Simulation summary

Q: What does r2SCAN give for Ga2Cr2V3 [No. 12]?
A: The ρλ along the worst axis is 58.5 ×10⁻¹⁶ Ω m².